Simulation summary

formula & symmetry & case & theory & remark & E$_{surf}$ [J/m2] \\
\hline
(112) tetragonal KAl$_3$Si surface & No. 107 & - & r2SCAN & - & 0.66 \\
(010) orthorhombic Ba$_2$GeS$_4$ surface & No. 62 & - & r2SCAN & - & 0.34 \\
Mn2SiN3 & Cmc21 & (100) surface & r2SCAN & - & 1.30 \\
(111) cubic LiHfPtAl surface & No. 216 & - & r2SCAN & may be polar & 1.75 \\
(301) tetragonal Nb$_2$RuRh$_4$Pt surface & No. 139 & - & r2SCAN & - & 2.73 \\
CsTaSeS2 & Cmc21 & (130) surface & r2SCAN+rVV10 & - & 0.31 \\
(111) monoclinic CeSm$_2$Ru$_2$ surface & No. 15 & - & r2SCAN & - & 0.96 \\
WMoS4 & Pmm2 & (010) surface & r2SCAN+rVV10 & - & 0.12 \\
(102) tetragonal Zr$_2$O$_2$Te surface & No. 139 & - & r2SCAN & - & 1.01 \\
(11$\bar{2}$0) rhombohedral W$_3$B surface & No. 167 & - & r2SCAN & - & 3.04 \\
(100) orthorhombic TaFe$_7$C surface & No. 65 & - & r2SCAN & - & 2.22 \\
(001) orthorhombic TaFe$_3$ surface & No. 63 & - & r2SCAN & - & 2.62 \\
P4O9 & P21/m & (100) surface & r2SCAN+rVV10 & - & 0.17 \\
(0001) hexagonal Ni$_3$Ga$_2$As surface & No. 187 & spin polarisation off & r2SCAN & - & 1.28 \\
(11$\bar{2}$0) rhombohedral Li$_2$PO$_3$F surface & No. 148 & - & r2SCAN & - & 0.19 \\
(114) tetragonal ordered MgSe$_{0.2}$S$_{0.8}$ surface & No. 139 & - & r2SCAN & - & 0.61 \\